Simulation summary

[r2SCAN] polar orthorhombic (Pca21) ZrO2 with Sn on 3.12% of the cation sites and uncompensated vacancies on 1.56% of the O sites, stress-free, one quasi-random Zr31SnO63 cell, single domain, axis 1 the long one and 3 along the polarization as counted from fluorite (remark: not checked against measurements): elastic stiffness constant C11 = 335 GPa, elastic stiffness constant C22 = 363 GPa, elastic stiffness constant C33 = 364 GPa, elastic stiffness constant C23 = 119 GPa, elastic stiffness constant C13 = 94 GPa, elastic stiffness constant C12 = 123 GPa
[transition-state theory on PBEsol with r²SCAN+rVV10's prefactor] isolated Au adatom at a close-packed step edge of Mo(110) (remark: the same calculation in r2SCAN+rVV10 missed its lab check on barriers): step-edge diffusion hop rate per path along the lower side of the step at 25 °C = 2.5e+07 s⁻¹, step-edge diffusion hop rate per path along the lower side of the step at 100 °C = 2.2e+08 s⁻¹, step-edge diffusion hop rate per path along the lower side of the step at 250 °C = 2.5e+09 s⁻¹, step-edge diffusion hop rate per path along the lower side of the step at 400 °C = 9.8e+09 s⁻¹
[B2GP-PLYP-D3(BJ)//ωB97X-D3(BJ)] the gas-phase dissociative electron attachment e⁻ + SnMe3(OiPr) → SnMe2(OiPr)⁻ + CH3 (remark: not checked against measurements): thermodynamic energy threshold E_thr at 0 K = 0.89 eV
[r²SCAN+rVV10] wurtzite Al0.83Sc0.17N containing 2.08 at.% lanthanum relative to total cations, zero pressure, one Al39Sc8LaN48 SQS: ECN of Al = 4.0, average bond length of Al = 1.903 angstrom, ECN of La = 4.0, average bond length of La = 2.285 angstrom, ECN of Sc = 4.0, average bond length of Sc = 2.064 angstrom
[ωB97M-V//ωB97X-D3(BJ)] gas-phase EI fragmentation pathway GeCl2(PH3) + e⁻ → GeCl(PH3) + Cl⁺ + 2e⁻ (remark: not checked against measurements): thermodynamic energy threshold E_thr at 0 K = 16.93 eV
[r²SCAN+rVV10] H-covered Si(110), reaction H* + H* → H2(g) (recombinative desorption) at two bonded surface atoms (Si-H and Si-H), 1.25 nm² cell (remark: this method missed its lab check on barriers): reaction barrier = 2.85 eV, Ea,rev (from adsorbed products) = 0.61 eV
[r2SCAN] amorphous oxide of In and Zn in the atomic ratio 1:2, O atom (bonded to 3 In and 1 Zn; 2.65 Å from the defect) at an O vacancy holding one H (charge -1; as H on metal; the missing O was bonded to 2 In and 2 Zn; nearest metals Zn at 1.9 Å, Zn at 2.0 Å, In at 2.2 Å, In at 2.4 Å and Zn at 3.3 Å) (remark: not checked against measurements; a learned potential made the glass; it may ionize in a larger cell; metals trap two of the electrons, and in HSE06 such forms are almost never as stable as charge +1; without the cell's charged background, about 0.2 eV higher per unit of positive charge; with the core hole its sign may differ): initial-state chemical shift of the O 1s binding energy from its mean in the defect-free film = -0.04 eV, initial-state O 1s core-level binding energy shift relative to the same atom in the defect-free structure = 0.04 eV
[r²SCAN with spin–orbit coupling + Boltzmann transport] Mo1 Pt1 in Pmma (remark: the same calculation in r2SCAN missed its lab check): electron-phonon resistivity at 673 K along [100] = 42.9 uOhm cm, b-axis phonon-limited resistivity at 673 K = 35.7 uOhm cm, phonon-limited electrical resistivity along c at 673 K = 84.3 uOhm cm, average electrical resistivity over crystal directions at 673 K, phonon scattering only = 47.5 uOhm cm
[HSE06 on r²SCAN geometries] SiC in P63mc, O on C's site at the C core of the basal 90° Shockley partial, 4H polytype, Burgers vector 1/3⟨1-100⟩, line along ⟨11-20⟩, glide plane (0001), core structure: glide set, with the double-period reconstruction, one defect per 12.3 Å of line (remark: the same calculation in r2SCAN missed its lab check in Si): defect–dislocation binding energy at EF = EV + 0.49 eV, positive for attraction = 0.62 eV, defect–dislocation binding energy at EF = EV + 2.91 eV, positive for attraction = 4.15 eV
[PBE0-D3(BJ)//ωB97X-D3(BJ)] the gas-phase dissociative ionization e⁻ + GeH2(NHMe2) → GeH2 + HNMe2⁺ + 2 e⁻ (remark: not checked against measurements): thermodynamic energy threshold E_thr at 0 K = 9.29 eV
[r²SCAN+rVV10] Pca2_1 HfO2:V with 12.5% V and 3.12% charge-compensating vacancies, both on the cation sublattice, zero stress, one Hf27V4O64 SQS supercell, coherent switching, oxygen moving across the cation planes, Pbcm pathway (remark: this method missed its lab check; real films switch at far lower fields): homogeneous-switching coercive field from the path's steepest slope, forward = 18.6 MV/cm, backward intrinsic coercive field (maximum-slope estimate from the switching path) = 27.0 MV/cm
[RPBE] AsH3 adsorbate on a distorted, bare cubic TaN(100) slab, coverage 0.65 × 10¹⁴ cm⁻², molecular state (remark: the thin slab distorts; the surface is metastable, as it has a lower form; at best metastable, as a reacted form is lower in r2SCAN+rVV10): shortest As_ads–Ta_surf bond distance = 2.82 angstrom